{"compound": "polar Pca2_1 Hf₀.₅Zr₀.₅O₂(001) slab between the (110) faces of two tungsten electrodes shorted together", "system": "film thickness 8 cation layers, ordered cations, bcc W constrained to the film's in-plane lattice, abrupt junctions, one domain, P vs. cubic fluorite, top interface fully Al-substituted in its last cation plane and deficient by 1/2 O per cation of that plane, P toward the bottom electrode", "method": "PBEsol on r2SCAN+rVV10 geometries", "remark": "not checked against measurements", "Φn(top interface) − Φn(stoichiometric top interface) [eV]": 0.74}
{"compound": "polar Pca2_1 Hf₀.₅Zr₀.₅O₂(111) slab between the (0001) faces of two ruthenium electrodes shorted together", "system": "6 cation planes thick, ordered alloy, hcp Ru strained to fit the film, abrupt single-domain model, polarization counted from cubic fluorite, with 1 O removed for each outermost cation at its top interface, polarized toward the top interface", "method": "LDA on r2SCAN+rVV10 geometries", "remark": "not checked against measurements", "Φn(top interface) − Φn(stoichiometric top interface) [eV]": -0.51}
{"compound": "polar Pca2_1 Hf₀.₅Zr₀.₅O₂(001) slab between the (110) faces of two molybdenum electrodes shorted together", "system": "8 cation planes thick, ordered alloy, bcc Mo strained to fit the film, abrupt single-domain model, polarization counted from cubic fluorite, with 1/2 O added and 1/2 H added for each outermost cation at its top interface, polarized away from the top interface", "method": "RPBE on r2SCAN+rVV10 geometries", "remark": "not checked against measurements", "Φn(top interface) − Φn(stoichiometric top interface) [eV]": 0.17}
{"compound": "short-circuited TiN(111)/Pca2_1-Hf₀.₅Zr₀.₅O₂(001)/TiN(111) heterostructure with each electrode terminated by its Ti plane", "system": "8 cation planes thick, ordered alloy, rock-salt TiN strained to fit the film, abrupt single-domain model, polarization counted from cubic fluorite, with 1/6 O removed for each outermost cation at its top interface, polarized toward the top interface", "method": "r2SCAN+rVV10", "remark": "not checked against measurements; a band edge is near the Fermi level in r2SCAN+rVV10, so carriers may spill into the film; the reference film became distorted at an interface", "Φn(top interface) − Φn(stoichiometric top interface) [eV]": -0.23}